[PET-OMAD-S (machine-learned potential)] chalcopyrite CdSiP₂: C44 = 49.69 GPa, maximum phonon frequency at Γ (simulation cell) = 472.0 cm^-1, Hill-averaged Poisson ratio = 0.299, polycrystalline longitudinal elastic wave velocity v_l = 5.728 km/s, aggregate shear-wave velocity V_S = 3.069 km/s, Debye temperature from elastic constants = 370.4 K [lab value: Debye temperature 282 K (chalcopyrite)]
[MACE-MPA-0 (machine-learned potential)] YbNi2Si2 in I4/mmm, +0.75% biaxial strain in the (100) plane: E(ε) − E(0) = 1.133 meV/atom, ⟨σ_∥⟩ (tension positive) = 1.571 GPa
[vdW-DF2] PdV in Pm3̄m: mean atomic volume = 16 Å³/atom
[WC] CsLiCdS₂ in I4̄m2: reciprocal of the direction-averaged inverse hole effective mass = 0.668 m0
[rMGGAC] KHCl2 in C2/c: conduction-band effective mass = 0.50 m0
[r2SCAN+D3(BJ)] In₅N₄ in R3̄m, on the lattice of Sc5N4: lowest zone-center optical phonon frequency (negative if imaginary) = 61.45 cm^-1
[GGA-PBEsol] Hg₃STe₂ in Imm2: formation energy per atom = -0.1 eV/atom
[PBEsol+DMFT] ordered TiTa₀.₅Nb₀.₅C₂ in Pmmm: max. long-lived d moment (PM state) = 0.070 μ_B, maximum equal-time d-shell moment = 1.648 μ_B, quasiparticle mass enhancement factor m*/m_b = 1.054